Simulation summary

BaY2Te4 (C2/m); r2SCAN+rVV10; volumetric mass density 5.05 g/cc; energy above the lowest-energy combination of other phases 49 meV/atom; crystal binding energy relative to isolated atoms 4.79 eV per atom